Simulation summary

orthorhombic Li4SrYb2P4 (Immm, no. 71) was studied in r2SCAN, where its calculated band gap including spin-orbit coupling equals 0.00 eV.